Simulation summary

[r2SCAN+rVV10 on r2SCAN geometries] Mo(110), with half a layer of O in threefold hollows (2×1), one impact of a neutral 35 eV Ar atom, incident along the normal, aimed at a point 0.1 Å from the highest atom, which is O, on a line that passes 0.10 Å from O 1.1 Å above the top and 1.65 Å from Mo at the top, slab at 0 K (remark: not checked against measurements; one trajectory, not a mean): total-energy difference, final state (relaxed slab, departed species at rest) minus initial state (undisturbed slab, free projectile) = 3.16 eV
[HSE06 on r2SCAN geometries] amorphous Ga-Zn oxide (Ga:Zn = 1:1), Ga atom (bonded to 4 O at 1.81 to 1.88 Å) (the lower in coupling of 2 such), defect-free, quenched sample 5 (remark: such values missed their lab check; a learned potential made the glass): NQCC C_Q for Ga-71 = -9.6 MHz
[r2SCAN meta-GGA] amorphous multicomponent oxide with In, Ga and Zn cations in a mole ratio of 2:1:2, Zn atom (bonded to 4 O; 3.85 Å from the defect) at an O vacancy (charge 0; the missing O was bonded to 2 In and 1 Ga; nearest metals In at 1.5 Å, In at 2.0 Å, Ga at 2.1 Å, Ga at 3.2 Å and Zn at 3.4 Å) (remark: not checked against measurements; a learned potential made the glass; with the core hole its sign may differ): Zn 1s binding energy shift in the initial-state approximation, relative to the Zn mean in the pristine film = -0.09 eV, ΔE_B(Zn 1s, initial state) with respect to the same site in the defect-free cell = 0.02 eV
[r2SCAN+rVV10//rev-vdW-DF2] reaction CH₂CHCH* + O* → CHCHCH* + OH* on the Rh(100) surface (remark: not checked against measurements): reaction energy at infinite separation of the adsorbed species = -0.26 eV
[r2SCAN ΔSCF] amorphous multicomponent oxide with In, Ga and Zn cations in a mole ratio of 2:1:3, Zn atom (with a share of the trapped electrons; neighbours O at 1.92, 1.97 and 1.97 Å; nearest metal In at 2.80 Å; 4.25 Å from the defect) at interstitial H (charge -1; as a hydroxyl; nearest metals Zn at 2.5 Å, In at 2.7 Å, Zn at 2.7 Å, Zn at 2.8 Å and In at 3.1 Å) (remark: not checked against measurements; a learned potential made the glass; metals trap two of the electrons, and in HSE06 such forms are almost never as stable as charge +1; includes a lasting rearrangement of the glass; without the cell's charged background, about 0.2 eV higher per unit of positive charge): XPS chemical shift ΔE_b of the Zn 2p level relative to its mean in the defect-free film = 0.30 eV
[r2SCAN molecular dynamics] a-SiO₂ (free OH areal density 1.4 nm⁻²), one impact of a neutral 25 eV H atom, incident along the normal, on a line that passes 0.34 Å from O 0.6 Å below the top and 1.46 Å from Si 1.2 Å below the top, slab at 0 K, depths below the host's highest atom, negative above it (remark: the slab is thin for this impact; one trajectory, not a mean; a learned potential made the glass): projectile depth d(t = 5.2 fs) = 0.42 Å, projectile depth d(t = 6.2 fs) = 0.49 Å, projectile depth d(t = 15.8 fs) = 1.17 Å, projectile depth d(t = 26.4 fs) = 3.77 Å, projectile depth d(t = 37.8 fs) = 8.43 Å, projectile depth d(t = 48 fs) = 12.24 Å
[r2SCAN meta-GGA] ZrHfO₄ [P2₁], Ag interstitial, an ordered alloy: silver Bader net charge at a total defect charge of +3 = 1.06 e, silver Bader net charge at a total defect charge of +2 = 0.81 e, silver Bader net charge at a total defect charge of +1 = 0.53 e
[r2SCAN+rVV10 with HSE06 band edges] 2H-MoTe₂, Ba substituting for Mo, in the growth that favours it most, with chemical potentials relative to the elements of -4.14 eV for Ba and -0.77 eV for Mo (remark: not converged with the cell's size; not checked against measurements): formation energy at the VBM for charge state +1 = 5.52 eV, formation energy at the VBM for charge state 0 = 5.63 eV, formation energy at the VBM for charge state -1 = 5.97 eV, formation energy at the VBM for charge state -2 = 6.85 eV, energy of defect formation with the Fermi level at the gap centre = 5.38 eV